crystal, symmetry, theory, result
tetragonal InGe2As, I-42d, DFT (r2SCAN), formation energy 0.03 eV per atom
monoclinic Cu3As2, C2/m, r2SCAN+rVV10, density 7.17 g cm⁻³; cohesive energy 3.66 eV per atom; N(EF) 0.25 per eV per atom